According to r²SCAN+rVV10, Cs2CuVSe4 (space group Fddd) has a mean Cs Bader volume of 38.0 Å3, a mean Cu Bader volume of 14.6 Å3, a mean V Bader volume of 10.6 Å3 and a mean Se Bader volume of 37.6 Å3.
At the r²SCAN level, Co3Se2S2 (space group C2/m) shows an E_f of -0.39 eV per atom.